Compound; Space group; Theory; Result
triclinic BaGa2GeSe6; P1; r2SCANh; "electronic contribution to the dielectric constant 6.07; min ω_opt(Γ) 45 1/cm; highest phonon frequency at Γ with the non-analytical term correction 307 1/cm"
calcite-type FeBO3; R-3c; HSE06, on the structure from r2SCAN+U; electronic contribution to the dielectric constant 4.42
monoclinic ordered BeSnAs1.5P0.5; C2; r2SCANh; "electronic contribution to the dielectric constant 10.36; min ω_opt(Γ) 90 1/cm; highest phonon frequency at Γ with the non-analytical term correction 560 1/cm"
hexagonal ordered GaTe0.25Se0.75; P6_3mc; r²SCAN; electronic contribution to the dielectric constant 7.40